Ta2W4PS9Se2 in P1, triclinic, intermediate pair; HSE06+D3(BJ); DOS within ~0.4 eV of EF 0.286 states/eV per atom